Computed values

Compound; Space group; Functional; ⟨q_Bader⟩(Li) [e]; ⟨q_Bader⟩(Ce) [e]; ⟨q_Bader⟩(Br) [e]
Li2CeBr6; P-31m; r²SCAN+rVV10; 0.91; 2.05; -0.64